monoclinic Bi$_{2}$Te$_{2}$O$_{5}$(TeO$_{3}$)$_{2}$, $\mathrm{Cl_{O}}$, site 4e, (x, y, z) = (0.06, 0.65, 0.34), μ limit with the lowest defect E$_{form}$ by r²SCAN with HSE06 band edges (remark: further charges may be stable) -> defect formation energy E^f for a mid-gap Fermi level 1.03 eV
6H-BaFeO3 (P63/mmc), (10-11) surface, ending in Ba2O5 over O and, on the other side, ending in BaO over Fe by r²SCAN -> mean E$_{surf}$ 0.98 J m⁻², directionally averaged mean tensile surface stress f 0.1 N/m